PBEsol predicts that Sc3Pt2Zn [P4/mmm] has an incompressibility of 122 GPa.